| Compound | Method | Shortest nearest-neighbour distance across the interface [Å] | Interface dipole potential [eV] |
|---|---|---|---|
| Fm-3m Ag(100) on I-43m Ca4Al6O13(100), fit 2 | r²SCAN+rVV10 | 2.25 | 2.10 |
| ThN(100)/Hf2N2S(01-11) interface | r²SCAN+rVV10 | 2.37 | -1.32 |